First-principles data

Task: estimate the a dielectric-dependent hybrid+SOC result for SrHfO3/SrZr0.75Sn0.25O3 on KTa0.75Sb0.25O3(001).
Answer: hole barrier from the first layer into the second 0.106 eV, calculated first layer's gap 6.30 eV and calculated second layer's gap 6.42 eV

Task: estimate the a dielectric-dependent hybrid+SOC result for β-Al1.25Ga0.75O3/β-Al0.5Ga1.5O3 on β-Al1.25Ga0.75O3(010) (remark: this method failed a lab check: barrier for holes).
Answer: hole barrier from the first layer into the second -0.153 eV

Q: What does a dielectric-dependent hybrid+SOC give for the β-Ga1.25Al0.75O3–β-Ga1.5Al0.5O3 heterointerface, coherently strained to (001)-oriented β-Ga1.5Al0.5O3 (remark: this method failed a lab check: barrier for holes)?
A: The hole barrier from the first layer into the second is -0.0858 eV.

Task: estimate the a dielectric-dependent hybrid+SOC result for the KNbO3–AgTaO3 heterointerface, coherently strained to (001)-oriented AgTaO3.
Answer: hole barrier from the first layer into the second -0.496 eV, calculated first layer's gap 2.96 eV and calculated second layer's gap 3.32 eV